Simulation summary

- Hg5STe4 (Imm2): PBEsol bulk elastic modulus 44 GPa
- ordered PbS0.8Se0.2 (010) surface (#12), slab thickness = 6.4 Å: PET-OMat-S (machine-learned potential) surface energy σ 0.51 J m⁻²
- O4PbSn3 (#38), two-dimensional structure, 1 layer thick: PBE+D3(BJ) cleavage energy 0.53 J m⁻²
- MgNa2Pb (10-10) surface (#194), slab thickness = 4.5 Å: LDA electron affinity 2.29 eV
- As3GaIn2 (11-20) surface (#156), slab thickness = 4.2 Å: HSEsol electron affinity 3.44 eV
- YCu, (110) film, about 7 Å thick, with Zn for the outermost Y: LDA calculated energy gap 0.00 eV
- NbPSe (100) surface (#71), slab thickness = 3.4 Å: PBEsol workfunction 4.35 eV
- Sc4InN5 (I4/m): PBE ΔE_f -1.46 eV per atom
- Bi2Sb2Se3Te3, two-dimensional structure: PBE (remark: doubtful) electron affinity 4.95 eV
- AlCMo2 MAX phase, neutral nitrogen interstitial, simulation box of 32 atoms: PBE maximum host-atom displacement Δr_max 0.130 angstrom
- rock-salt BrCs (#225): PBEsol shear modulus (VRH average) 5.71 GPa, modulus of elasticity (Hill average) 14.88 GPa, elastic stiffness constant C11 30.03 GPa, elastic stiffness constant C12 3.86 GPa, elastic stiffness constant C44 3.02 GPa, ν (Hill average) 0.303; vs experiment: BrCs (Pm-3m): shear modulus = 9 GPa (polycrystal, 260 K, Hill average computed from single-crystal elastic constants), Young's modulus = 22.2 GPa (polycrystal, 300 K, Hill average computed from single-crystal elastic constants); BrCs (cubic, Pm-3m): Poisson's ratio = 0.26 (293 K, polycrystal average from single-crystal data)
- Br2Fe, copper-for-iron substitution in a sheet, 8.33% Cu doping: PBEsol density of states within about 0.4 eV of the Fermi energy 0.851 states/eV per atom, DOS spin polarization near E_F -93.18 %, total magnetization of the cell 45 Bohr magnetons, largest local magnetic moment (spin contribution) 3.408 Bohr magnetons
- AgAu3 (#166), neutral gold vacancy (site 1 of 4), simulation box of 32 atoms: PBEsol mean outward relaxation of the nearest neighbours around the defect -0.030 angstrom, maximum host-atom displacement Δr_max 0.069 angstrom
- GeSc2Se2Te2 (#22): PET-OMat-S (machine-learned potential) V/N 26.9 Å³/atom
- SnGeSi (Ima2), (100) surface, 6.2 Å film, hydrogen-capped: PBEsol electron affinity 3.46 eV
- zinc-blende GaSb (#216), neutral gallium vacancy, simulation box of 32 atoms: r²SCAN (remark: doubtful: the moment doesn't fit the electron count, so bands are partly filled on this k-mesh) calculated largest gap near E_F 0.358 eV, calculated energy of the lowest unoccupied state relative to the highest occupied state 0.000 eV; vs experiment: undoped GaSb (zinc blende, F-43m): band gap = 0.73 eV (300 K, direct)